Calculated properties

Compound; Case; Theory; Remark; Result
V_O–F complex near the a-ZrO2/a-Al2O3 interface; 0.1 angstroms inside the Al2O3 (amorphous) from interface 1; HSE06; "one site in one model; a metastable level; the glass itself may hold the carrier; the defect moves or rebonds away from this site; includes a wider rearrangement of the stack; this method missed its lab check"; "Fermi level above the amorphous ZrO2 VBM at which charge states +2 and +1 have equal formation energy 0.41 eV; Fermi level above the amorphous ZrO2 VBM at which charge states +1 and 0 have equal formation energy 4.61 eV"
oxygen vacancy (V_O) close to the interface between amorphous ZrO2 and amorphous SiO2; a-SiO2 side, 5.6 Å from interface 2, site with 2 Si nearest neighbors; HSE06; "one site in one model; includes a wider rearrangement of the stack; not converged with the cell's size; this method missed its lab check"; "Fermi level above the amorphous ZrO2 VBM at which charge states +2 and 0 have equal formation energy 2.60 eV; E_CBM(a-ZrO2) − ε(+2/0) 2.46 eV; Fermi level above the amorphous SiO2 VBM at which charge states +2 and 0 have equal formation energy 3.11 eV; E_CBM(a-SiO2) − ε(+2/0) 4.36 eV"